Calculated properties

formula & system & theory & remark & lg of the substrate-to-substrate uptake rate ratio, Mo(110) divided by SiO$_2$, T = 250 °C \\
\hline
bare Mo(110) versus amorphous SiO2 with 4.1 OH per nm² & initial uptake of MoOF4 after the inhibitor bis(dimethylamino)dimethylsilane (100 Pa; a full layer wherever it stays), precursor at 10 Pa & transition-state theory on optB88-vdW//r²SCAN+rVV10 (no better than guessing on published processes) & r2SCAN+rVV10 missed its lab check on sticking probabilities; first steps on ideal surfaces, not a film's selectivity; one patch of a glass that a learned potential made; the slab has a lower form; this approach missed its lab check on selectivity; uptake on Mo(110) is rough & 6.6 \\